First-principles data

V diffusion in bulk hcp Ru
functional: DFT (PBEsol)
remark: the same calculation in r2SCAN missed its lab check
energy of the substitutional V above the most stable state of V there: 0.00 eV
energy of the pair of substitutional V and a vacancy on Ru sites above the most stable state of V there: 3.03 eV